Calculated properties

## initially clean amorphous InGaZnO4 after adsorption of 12.0 HBr/nm², surface unit cell of 1.16 nm²
r2SCAN+rVV10 results
remark: a rebuilt layer, which a real surface needn't reach; from a provisional projection; one patch of a glass that a learned potential made
mean ICOHP of the intact back bonds to O before the modification (surface Zn bonded to 1 Br of the added atoms): -2.26 eV
mean ICOHP of the intact back bonds to O after the modification (surface Zn bonded to 1 Br of the added atoms): -1.13 eV

## rearranged m-HfO2(001) slab with HF adsorbed on the bare surface at an areal density of 17.1 nm⁻², surface unit cell of 1.05 nm²
r2SCAN+rVV10 results
remark: a rebuilt layer, which a real surface needn't reach; from a provisional projection
mean ICOHP of the intact back bonds to O before the modification (surface Hf bonded to 3 F of the added atoms): -4.44 eV
mean ICOHP of the intact back bonds to O after the modification (surface Hf bonded to 3 F of the added atoms): -4.52 eV

## surface obtained from clean α-Al2O3(0001) by exchanging 2.9 O/nm² for 2 Cl apiece, surface unit cell of 1.37 nm²
r2SCAN+rVV10 results
remark: from a provisional projection
mean ICOHP of the intact back bonds to O before the modification (surface Al bonded to 1 Cl of the added atoms): -6.35 eV
mean ICOHP of the intact back bonds to O after the modification (surface Al bonded to 1 Cl of the added atoms): -5.46 eV